DFT results

With GGA-PBEsol, we obtain for InGa2AlSe6 in Cm a ΔHf of -0.53 eV atom⁻¹.